DFT results

## RuTlK₂F₆ in Fm3̄m, cubic
PBEsol results
computed Eg: 0.0 eV

## ZnSiSe₃ in R3c, rhombohedral, in the ZnSiS₃ lattice
PBEsol results
computed Eg: 0.2 eV